Computed values

r²SCAN run on N2Sr7Tl3 in Cmmm, orthorhombic finished: net magnetization = 0.00 μB/atom
PBEsol run on C2TiV in R-3m, rhombohedral finished: net magnetization = 0.00 μB/atom
r2SCAN+rVV10 run on C2N2S2Sr in C2/c, monoclinic finished: net magnetization = 0.00 μB/atom
HSE06 run on ordered AgGa0.5Al0.5O2 in P-3m1, trigonal finished: net magnetization = 0.00 μB/atom